Simulation summary

Q: What does DFT (r2SCAN) give for Al₃CoO₆ (R3, #146)?
A: The bulk modulus K is 259 GPa.

Q: What does DFT (r2SCAN) give for AgPd₂Mg (I4/mmm, #139)?
A: The bulk modulus K is 124 GPa.

Task: estimate the DFT (r2SCAN) result for NiTeO3 (Pnma).
Answer: bulk modulus K 118 GPa

Task: estimate the DFT (r2SCAN) result for RuMnVGe (F4̄3m, #216).
Answer: bulk modulus K 260 GPa

Q: What does DFT (r2SCAN) give for Cu₅Y₄Ge₃ (P6̄m2, #187)?
A: The bulk modulus K is 95 GPa.

Task: estimate the r2SCAN+rVV10 result for orthorhombic perovskite HgKF₃.
Answer: bulk modulus K 55 GPa

Task: estimate the r2SCAN+rVV10 result for CsK2Au3Bi2 (R-3m).
Answer: bulk modulus K 23 GPa

Q: What does DFT-PBE give for ZnNi₃Sm₂ (R3̄m, #166)?
A: The bulk modulus K is 97 GPa.

Q: What does DFT (r2SCAN) give for LuNi2O4 (I41/a)?
A: The bulk modulus K is 198 GPa.

Task: estimate the DFT (r2SCAN) result for Sc2CrBe3 (R-3m) (no spin).
Answer: bulk modulus K 106 GPa

Q: What does DFT (r2SCAN) give for ZnAg₂Na₂Te₃ (P6₃mc, #186)?
A: The bulk modulus K is 37 GPa.

Task: estimate the DFT (r2SCAN) result for CuGeTeO₆ (C2, #5).
Answer: bulk modulus K 140 GPa